When a neutral selenium vacancy defect (next to 3 Cu and 1 Pd) in PdCu₂Se₄ (Imma, No. 74) (periodic cell with 28 atoms) is calculated with HSE06, the N(E) within ~0.4 eV of EF is 0.433 states/eV per atom. We ran HSE06 on a neutral carbon vacancy defect (next to 1 Nb, 4 Ta and 1 Ti) in TiTa₂NbC₄ (P4/mmm, No. 123) (periodic cell with 32 atoms) and found that its N(E) within ~0.4 eV of EF is 0.269 states/eV per atom. We ran PBEsol on Zn substituting for Ni in TiCoNi2 (P4/mmm) (1 in 16) and found that its N(E) within ~0.4 eV of EF is 0.773 states/eV per atom, its spin polarisation of the electronic states near the Fermi level is -25.67 %, its total spin magnetic moment of the cell is 3.589 μB and its largest local magnetic moment (spin contribution) is 0.366 μB. When ScNiGe (Pnma, No. 62) is calculated with r²SCAN, the N(E) within ~0.4 eV of EF is 0.463 states/eV per atom. We ran r²SCAN+D3(BJ)-ATM on PtGaSi (P4/nmm, No. 129) and found that its N(E) within ~0.4 eV of EF is 0.316 states/eV per atom. We ran PBEsol on a neutral Cu-on-Si antisite in Cu2SiSe4 (I-42m) (35-atom cell) and found that its N(E) within ~0.4 eV of EF is 0.666 states/eV per atom. We ran PBEsol on a neutral gallium vacancy defect in Ti₃GaC (Pm3̄m, No. 221) (periodic cell with 40 atoms) and found that its N(E) within ~0.4 eV of EF is 0.725 states/eV per atom. We ran LDA on a neutral O interstitial in RuI3 (P63/mcm) (24-atom cell) (remark: doubtful: the cells may differ in a second way, such as a distortion that only some of them made, so their differences needn't come from the stated change) and found that its N(E) within ~0.4 eV of EF is 0.712 states/eV per atom. We ran r²SCAN+SOC on Ni₅SbGe₂S₈ (P1, No. 1) (pair in the close arrangement) and found that its N(E) within ~0.4 eV of EF is 0.639 states/eV per atom. When Ta₄Nb₄AsP₇ (Cm, No. 8) is calculated with WC, the N(E) within ~0.4 eV of EF is 0.223 states/eV per atom. We ran PBEsol on a neutral gold antisite on the silver site (site 1 of 7) in AuAg₁₂Sn₃ (Amm2, No. 38) (periodic cell with 32 atoms) and found that its N(E) within ~0.4 eV of EF is 0.286 states/eV per atom. We ran PBEsol on Y substituting for Sc (next to 2 Cu and 10 Ga) in Sc3Cu2Ga9 (C2/m) (1 in 6) and found that its N(E) within ~0.4 eV of EF is 0.341 states/eV per atom. We ran PBEsol on a neutral silicon vacancy defect (site 1 of 8) in SnSi₈C (Cm, No. 8) (periodic cell with 30 atoms) and found that its N(E) within ~0.4 eV of EF is 0.288 states/eV per atom. We ran HSE06 on a neutral chromium vacancy defect in CrCo₂Zn₂ (I4/mmm, No. 139) (periodic cell with 25 atoms) and found that its N(E) within ~0.4 eV of EF is 0.484 states/eV per atom. We ran PBEsol on ScAg₃Zn₂ (P6₃/mmc, No. 194) and found that its N(E) within ~0.4 eV of EF is 0.496 states/eV per atom. When HfNbTi₂O₈ (Cmmm, No. 65) is calculated with HISS, the N(E) within ~0.4 eV of EF is 0.091 states/eV per atom, the spin polarisation of the electronic states near the Fermi level is 99.94 % and the largest local magnetic moment (spin contribution) is 0.389 μB.